Calculated properties

With RPBE, we obtain for a neutral Zn interstitial in Cd3ZnS4 in P3m1 (under -2.4% of biaxial strain in the (0001) plane (on the ordered crystal's own axes), 32-atom cell) a theoretical largest energy gap near the Fermi level of 0.494 eV and a theoretical ε(lowest unoccupied) − ε(highest occupied) of 0.494 eV.